DFT results

1. EtOH adsorbed on Si(100)-(2×1), with one OH and one H on each dimer, and every OH on the same side of the row, coverage 0.85 per nm², intact: HSE06-D3//r²SCAN+rVV10 (remark: not checked against measurements) E$_{ads}$ (negative for stable adsorption) -0.80 eV
2. H2S adsorbed on α-quartz SiO2(10-10) with 7.6 vicinal silanols per nm², coverage 0.76 per nm², intact: ωB97M-V//r²SCAN+rVV10 (remark: the same calculation in r2SCAN+rVV10 missed its lab check) E$_{ads}$ (negative for stable adsorption) -0.35 eV
3. atomic H adsorbed on hydroxylated monoclinic HfO$_2$(001) (bridging OH: 7.6 nm⁻²), coverage 0.95 per nm²: RPBE-D3//r²SCAN+rVV10 (remark: not checked against measurements) E$_{ads}$ (negative for stable adsorption) -0.45 eV, adsorption energy E$_{ads}$, with ½ E(H$_2$) as the adsorbate reference 1.84 eV
4. HCN adsorbed on hydroxylated α-Al2O3(0001), with 15.3 bridging OH per nm², coverage 0.73 per nm², intact: HSE06-D3//r²SCAN+rVV10 (remark: not checked against measurements) E$_{ads}$ (negative for stable adsorption) -0.46 eV
5. MoBr$_3$ on Mo(110) with 5.3 preadsorbed I atoms per nm², 1.12 nm² cell: optB88-vdW//rev-vdW-DF2 (remark: the same calculation in rev-vdW-DF2 missed its lab check on clean surfaces; the layer rearranges into a higher form than its reference, and a lower one may exist) adsorption energy (negative values indicate binding) -3.80 eV
6. adsorbed SiF$_2$ on Ru(0001): RPBE//rev-vdW-DF2 (remark: the same calculation in rev-vdW-DF2 missed its lab check) adsorption energy (negative values indicate binding) -2.25 eV, ΔE$_f$ (vs. HF(g), SiH$_4$(g), H$_2$(g)) -3.14 eV